Simulation summary

- KAuSe2O8 (P-1): r2SCAN meta-GGA (remark: doubtful: two programs disagree under PBEsol) b-axis length 5.715 angstrom, length of lattice vector c 9.020 angstrom
- Cu3Au2Sn (C2/m): r2SCAN meta-GGA (remark: doubtful: two programs disagree under PBEsol) b-axis length 3.468 angstrom
- SiH3I (Cmc21), at 4 GPa: HSE06+D3 b-axis length 5.118 angstrom, length of lattice vector c 9.288 angstrom, ρ 3.408 g cm⁻³, average nearest-neighbour interatomic distance 1.664 angstrom, average of the 4 shortest interatomic distances from the I site 2.698 angstrom
- HOF (P212121): HSE06+D3 b-axis length 4.798 angstrom, ρ 1.981 g cm⁻³, average nearest-neighbour interatomic distance 1.134 angstrom, min. O–1NN distance 0.992 angstrom, longest O–neighbour distance in the first coordination sphere 0.992 angstrom